Calculated properties

- ordered Sn0.25Si0.25Ge0.5 (P-4m2): DFT (LDA) (remark: doubtful: it includes the strain energy of another functional's geometry) energy of mixing from SiGe and SnGe in the F-43m structure 39.03 meV/atom
- ordered Sn0.125Si0.375Ge0.5 (P-43m): DFT (LDA) energy of mixing from SiGe and SnGe in the F-43m structure 32.70 meV/atom